First-principles data

A neutral Te interstitial in RhTe6Cl3 in R-3c (vs. pure elements, 40 atoms/cell) was studied in rVV10, where its E_form equals 1.05 eV.
A neutral Pt vacancy defect in PtYSi in Pnma (vs. pure elements, 24 atoms/cell) was studied in TPSS (remark: doubtful: it includes the strain energy of another functional's geometry), where its E_form equals 3.04 eV.
Within r²SCAN, a neutral Au-on-Ge antisite defect in Al4AuSrGe2 in R-3m (vs. pure elements, 32 atoms/cell) is found to have an E_form of 0.15 eV.
Within rVV10, neutral interstitial Xe in Al2Mg2Se3Te2 in P-3m1 (vs. pure elements, 63 atoms/cell) is found to have an E_form of 3.27 eV.
Within HSE06, a neutral Al vacancy defect (site 2 of 2) in Al2Ti in P63/mmc (titanium-rich, 36 atoms/cell) (remark: doubtful: it includes the strain energy of another functional's geometry) is found to have an E_form of 0.59 eV.
Within r²SCAN+SOC, a neutral La vacancy defect in Cu4Rh2La in I4/mmm (vs. pure elements, 28 atoms/cell) is found to have an E_form of 3.36 eV.
Within OFR2, a neutral Ta-on-Nb antisite defect (site 2 of 3) in Nb6Ta in I4/mmm (tantalum-rich, 35 atoms/cell) (remark: doubtful: it includes the strain energy of another functional's geometry) is found to have an E_form of -0.01 eV.
Within LDA, a neutral Hf vacancy defect in HfSeH2 in R-3m (vs. pure elements, 32 atoms/cell) (remark: doubtful: it includes the strain energy of another functional's geometry) is found to have an E_form of 6.04 eV.
Within HSE06, neutral interstitial N in InAu4P10 in R3m (vs. pure elements, 30 atoms/cell) (remark: doubtful: it includes the strain energy of another functional's geometry) is found to have an E_form of 1.74 eV.
A neutral Mg vacancy defect (site 1 of 3) in ordered Mg0.5Cd0.5S in P3m1 (vs. pure elements, 48 atoms/cell) was studied in r²SCAN, where its E_form equals 6.34 eV.
Neutral interstitial H in TiHfGe2O8 in Imm2 (vs. pure elements, 24 atoms/cell) was studied in HSE06 (remark: doubtful: it includes the strain energy of another functional's geometry), where its E_form equals 0.48 eV.
A neutral Pb vacancy (site 1 of 8) in Pb8S5Se3 in Pm (32-atom cell, from the pure elements) was studied in r²SCAN-L (remark: doubtful: it includes the strain energy of another functional's geometry), where its E_form equals 2.55 eV.
Within LDA, a neutral Zn-on-Ga antisite defect in GaZnAuTi in Pmmm (vs. pure elements, 32 atoms/cell) (remark: doubtful: it includes the strain energy of another functional's geometry) is found to have an E_form of 0.64 eV.
Neutral interstitial H in Bi2Ba5O2 in P4/mmm (vs. pure elements, 36 atoms/cell) was studied in PBEsol+D3 (remark: doubtful: it includes the strain energy of another functional's geometry), where its E_form equals 0.06 eV.
Within MACE-MPA-0+D3(BJ) (machine-learned potential), a neutral Sb-on-Te antisite defect (next to 3 Bi) in Bi2Sb2SeTe5 in C2/m (vs. pure elements, 40 atoms/cell) is found to have an E_form of 0.69 eV.
A neutral Bi-on-Au antisite in CaAuBi2 in P4/nmm (32-atom cell, from the pure elements) was studied in r²SCAN+D3(BJ)-ATM, where its E_form equals 0.92 eV.
Within GGA-PBEsol, a neutral O interstitial in MgLa2Y in I-4m2 (36-atom cell, from the pure elements) is found to have an E_form of -5.29 eV.
Within r²SCAN, neutral interstitial B in Co2RuW in P4/mmm (vs. pure elements, 32 atoms/cell) is found to have an E_form of -0.52 eV.
Within LDA, a neutral Cu vacancy in CuAlSeTe in I212121 (32-atom cell, from the pure elements) (remark: doubtful: it includes the strain energy of another functional's geometry) is found to have an E_form of 0.17 eV.
A neutral Ge-on-Zr antisite defect (4-fold site) in Zr3GeO8 in I-42m (vs. pure elements, 24 atoms/cell) was studied in MACE-MPA-0 (machine-learned potential), where its E_form equals 5.43 eV.
Within r²SCAN, a neutral Ti vacancy defect (next to 2 C and 4 N) in NbTi3C2N2 in Cmmm (vs. pure elements, 32 atoms/cell) is found to have an E_form of 4.03 eV.
Within N12, a neutral Ge vacancy in LaAl3Ge2 in P63/mmc (48-atom cell, from the pure elements) (remark: doubtful: it includes the strain energy of another functional's geometry) is found to have an E_form of 1.62 eV.
A neutral Mg vacancy in MgRh3B in Amm2 (30-atom cell, from the pure elements) was studied in HSE06 (remark: doubtful: it includes the strain energy of another functional's geometry), where its E_form equals 2.67 eV.
A neutral Zn-on-Cu antisite in Cu2ZnSnSe2Te2 in Fmm2 (32-atom cell, from the pure elements) was studied in r²SCAN, where its E_form equals -0.30 eV.
Within MACE-MPA-0 (machine-learned potential), a neutral Pt vacancy in YPt2Zn in P4/mmm (32-atom cell, from the pure elements) is found to have an E_form of 1.53 eV.
A neutral Se vacancy (site 2 of 3) in W3MoSe3Te5 in Cm (24-atom cell, from the pure elements) was studied in optB88-vdW (remark: doubtful: it includes the strain energy of another functional's geometry), where its E_form equals 3.02 eV.
Within MACE-MPA-0 (machine-learned potential), a neutral Mg-on-Al antisite defect (site 3 of 6) in Al10MgO16 in R3m (vs. pure elements, 27 atoms/cell) is found to have an E_form of 1.77 eV.
Within r²SCAN-L, a neutral Ba vacancy defect in BaSe3 in Pc (selenium-rich, 32 atoms/cell) (remark: doubtful: it includes the strain energy of another functional's geometry) is found to have an E_form of 1.25 eV.
Within HSE06, a neutral As vacancy defect (site 3 of 4) in Al5InAs6 in R3 (vs. pure elements, 24 atoms/cell) (remark: doubtful: it includes the strain energy of another functional's geometry) is found to have an E_form of 4.81 eV.
Within r²SCAN, a neutral Ti vacancy defect in W6Ti in R-3m (titanium-rich, 28 atoms/cell) is found to have an E_form of 4.55 eV.
Within r²SCAN, a neutral Sc-on-Nb antisite defect in ZnNbSc2 in P4/mmm (vs. pure elements, 32 atoms/cell) is found to have an E_form of -0.25 eV.
A neutral N vacancy (next to 4 W) in TiWN2 in P3m1 (32-atom cell, from the pure elements) was studied in GGA-PBEsol (remark: doubtful: the cell isn't fully relaxed), where its E_form equals 1.49 eV.